Calculated properties

r2SCAN run on NdCo12B6 (11-20) surface (No. 166), outermost layer 3 Co, subsurface 2 Co finished: work function φ = 4.53 eV
r2SCAN run on η-AuSn4 (Ccce), (110) surface, ending in Sn over Sn finished: work function φ = 4.26 eV
r2SCAN run on Tb2Mo3Si4 (010) surface (No. 14), outermost layer TbMo, subsurface Si finished: work function φ = 3.26 eV
r2SCAN run on Sc2MgZn3 (P-3m1), (0001) surface, ending in half a plane of Mg over Zn finished: work function φ = 3.86 eV
r2SCAN+rVV10 run on Sr8N4S (311) surface (No. 216), outermost layer half a plane of Sr, subsurface N, 2 Sr, Sr and Sr finished: work function φ = 2.33 eV
r2SCAN run on HoSe2 (P4/nmm), (001) surface, ending in Se over Ho finished: work function φ = 5.25 eV
r2SCAN run on TmCr4Al8 (110) surface (No. 139), outermost layer half a plane of Cr, subsurface 2 Al finished: work function φ = 4.29 eV
r2SCAN run on Sc3ZnAl3Ge2 (P-62m), (11-20) surface, ending in Al over 2 Sc finished: work function φ = 3.20 eV
r2SCAN run on Cu3MnS4 (I-42m), (001) surface, ending in half a plane of Cu over 2 S finished: work function φ = 5.98 eV
r2SCAN run on Ni3PdSi4 (010) surface (No. 25), outermost layer NiSi, subsurface NiSi and NiSi finished: work function φ = 4.80 eV
r2SCAN run on Sr5Nb5O17 (110) surface (No. 58), outermost layer O (out of NbO), subsurface O, O (out of SrO2), Nb2O3 (out of Nb2O4), Sr2O (out of Sr2O2) and Nb2O4 finished: work function φ = 3.40 eV
r2SCAN run on In5S8 (331) surface (No. 216), outermost layer half a plane of S, subsurface 2 In finished: work function φ = 6.51 eV
r2SCAN run on Zr2Co3Ir (R-3m), (0001) surface, ending in half a plane of Zr over Ir finished: work function φ = 4.12 eV
r2SCAN run on RhPdP (100) surface (No. 62), outermost layer Pd, subsurface Rh finished: work function φ = 4.82 eV
r2SCAN run on HfZr2N (010) surface (No. 36), outermost layer Zr, subsurface Hf finished: work function φ = 3.39 eV
r2SCAN run on Nb3Bi (Pm-3n), (110) surface, ending in half a plane of Bi over Nb finished: work function φ = 4.17 eV